When an O atom (bonded to 2 In and 1 Ga; 3.06 Å from the defect) at an O vacancy (charge +2; the missing O was bonded to 3 Ga; nearest metals Ga at 1.9 Å, Ga at 1.9 Å, Ga at 2.0 Å, Ga at 3.5 Å and Ga at 3.6 Å) in amorphous indium-gallium oxide (1:5 In:Ga) is calculated with r2SCAN meta-GGA (remark: such values missed their lab check; a learned potential made the glass), the quadrupole coupling C_Q of ¹⁷O is 5.57 MHz and the field-gradient asymmetry η is 0.62.